Computed values

compound  system  theory  remark  result
otherwise clean Si(001)-2×1  reaction SiCl2* → SiCl* + Cl* (decomposition of an adsorbed fragment; the group's Cl moves to a surface Si atom that is two bonds from its site) bridging the two atoms of one dimer (Si and Si), 2.36 nm² cell  transition-state theory on RPBE//r2SCAN+rVV10  r2SCAN+rVV10 missed its lab check on barriers; a state with two lone dangling bonds may have a lower, spin-polarized form  log10 of the rate constant of crossing the barrier in s⁻¹ (400 °C) 7.9; log10 of the rate constant of crossing the barrier in s⁻¹ (600 °C) 9.0; log10 of the rate constant of crossing the barrier in s⁻¹ (800 °C) 9.7; log10 of the rate constant of crossing the barrier in s⁻¹ (1000 °C) 10.1
amorphous Al<sub>2</sub>O<sub>3</sub> with 7.2 OH/nm²  reaction Mo(CO)6 → Mo(CO)5* + CO at a full inhibitor layer of trichloro(propyl)silane (bound by Si(nPr)Cl3 + H* → SiC3H7Cl2* + HCl; 2.7 per nm²), 1.11 nm² periodic slab model  ωB97M-V//r2SCAN+rVV10  not checked against measurements; a higher saddle may lie on the way; one patch of a glass that a learned potential made; the slab has a lower form  transition-state energy (relative to the separated reactants) 2.65 eV; activation barrier (from the adsorbed state) 3.45 eV